Ag2NiSn (Pm), +0.75% biaxial strain in the (001) plane
functional: PW91
volume: 17.6 Å³/atom

orthorhombic Sr3Bi4 (Fdd2)
functional: SevenNet-0 (machine-learned potential)
lowest optical phonon at the zone centre (negative if imaginary): 17.65 cm⁻¹

tetragonal MnFeNi2 (P4/mmm), -1% biaxial strain in the (001) plane
functional: DFT (r2SCAN)
magnetic moment: 0.00 μB/atom

tetragonal Pt5SbPb (P4/mmm)
functional: DFT (PBEsol)
density of states within about 0.2 eV of the Fermi level: 0.693 states/eV per atom

orthorhombic Mn6Pt5Cu (Pmmm), -0.8% biaxial strain in the (010) plane
functional: DFT (PBE)
calculated band gap: 0.00 eV

LiNiO2 (P4/mmm)
functional: DFT (r2SCAN)
density of states within about 0.2 eV of the Fermi level: 0.360 states/eV per atom
mean Fermi velocity: 3.857 10⁵ m/s
spin polarisation near the Fermi level: -11.76 %
largest spin moment on one atom: 1.328 μB

Sc2InGaO6 (R3), +1.5% uniaxial strain along [1-100]
functional: DFT (r2SCAN)
static dielectric constant: 16.7

bromellite (beryllium oxide)
functional: PBE+D3
lowest optical phonon at the zone centre (negative if imaginary): 327.8 cm⁻¹